Simulation summary

Q: What does DFT-HSE06 give for the (100) surface of SrIn8 (I4/mmm) (14.7 Å film)?
A: The calculated band gap is 0.00 eV.

Task: estimate the HISS result for an isolated sheet of SnTeS4 (Pmn21, orthorhombic) (3-layer-thick film).
Answer: calculated band gap 1.51 eV

Task: estimate the DFT-PBEsol result for CaMgLa4Se2S4 (Pm, monoclinic).
Answer: calculated band gap 0.00 eV

Task: estimate the DFT-HSE06 result for the (110) surface of zincblende indium phosphide (d_slab = 10.4 Å).
Answer: calculated band gap 1.73 eV
Experiment gives bulk InP (F-43m) a band gap of 1.29 eV (298 K).

Q: What does MS0 give for the (11-20) surface of CuInSn (R-3m, rhombohedral) (d_slab = 6.7 Å)?
A: The calculated band gap is 0.00 eV.

Q: What does r2SCAN-L give for Ba2Ir2BGe2 (C2/m, monoclinic)?
A: The calculated band gap is 0.00 eV.

Task: estimate the HSE06+D3 result for an isolated sheet of SbGaTe3 (P21/m, monoclinic) (2-layer-thick film) (remark: doubtful: the cell may not be fully relaxed).
Answer: calculated band gap 0.63 eV

Task: estimate the MVS result for Be8S7O (Imm2, orthorhombic).
Answer: calculated band gap 3.47 eV